Computed values

orthorhombic KH2SI (Pmma, no. 51) | r²SCAN+rVV10 | calculated Eg^dir (with SOC): 4.16 eV
tetragonal Na2BeGeTe4 (I-4, no. 82) | r²SCAN+rVV10 | calculated Eg^dir (with SOC): 1.60 eV
YAuSnSe3 (Pnma) | r²SCAN+rVV10 | calculated Eg^dir (with SOC): 0.94 eV
tetragonal CsAgMgTe2 (I-4m2, no. 119) | r²SCAN+rVV10 | calculated Eg^dir (with SOC): 2.04 eV
orthorhombic TlCd2F5 (Cmcm, no. 63) | r2SCAN | calculated Eg^dir (with SOC): 3.95 eV
rhombohedral AcMgSnBr (R-3m, no. 166) | r²SCAN+rVV10 | calculated Eg^dir (with SOC): 1.16 eV
KHfO(AsO4) (C2/c) | r2SCAN | calculated Eg^dir (with SOC): 3.74 eV
rhombohedral NaGa3Te5 (R32, no. 155) | r²SCAN+rVV10 | calculated Eg^dir (with SOC): 1.28 eV
HfTe4Br6 (P-1) | r²SCAN+rVV10 | calculated Eg^dir (with SOC): 0.97 eV
orthorhombic K3PaO4 (Cmmm, no. 65) | r2SCAN | calculated Eg^dir (with SOC): 3.38 eV
monoclinic AuAlS2 (Cc, no. 9) | r2SCAN | calculated Eg^dir (with SOC): 2.25 eV
monoclinic K2SnP2O7 (P2_1/c, no. 14) | r2SCAN | calculated Eg^dir (with SOC): 4.64 eV
triclinic CuC3NH4I (P-1, no. 2) | r²SCAN+rVV10 | calculated Eg^dir (with SOC): 1.31 eV
Li2WO3(TeO3) (P21/c) | r2SCAN | calculated Eg^dir (with SOC): 3.93 eV
Na2NpN3 (C2/m) | r2SCAN | calculated Eg^dir (with SOC): 0.67 eV
Ba6(Te2O6)(TeO3)2Cl4 (C2/m) | r2SCAN | calculated Eg^dir (with SOC): 4.19 eV
trigonal KPbBiBr6 (P-31c, no. 163) | r²SCAN+rVV10 | calculated Eg^dir (with SOC): 2.46 eV
half-Heusler LuNiBi (F-43m, no. 216) | r2SCAN | calculated Eg^dir (with SOC): 0.48 eV
orthorhombic AgTe3I (Pmna, no. 53) | r²SCAN+rVV10 | calculated Eg^dir (with SOC): 1.05 eV
Ca3PbPo4 (Pmmm) | r²SCAN+rVV10 | calculated Eg^dir (with SOC): 1.05 eV
tetragonal ordered PtSe0.25S0.75 (P-4m2, no. 115) | r2SCAN | calculated Eg^dir (with SOC): 0.53 eV
triclinic Li2MgW2O8 (P-1, no. 2) | r2SCAN | calculated Eg^dir (with SOC): 4.17 eV
Rb2PbCl6 (Fm-3m) | r²SCAN+rVV10 | calculated Eg^dir (with SOC): 1.46 eV
monoclinic TlAgBiBr5 (C2/c, no. 15) | r²SCAN+rVV10 | calculated Eg^dir (with SOC): 1.84 eV